First-principles data

| Crystal | Symmetry | Functional | Energy of formation [eV per atom] |
|---|---|---|---|
| ordered Cs0.5K0.5HS | Pm | PBEsol | -0.78 |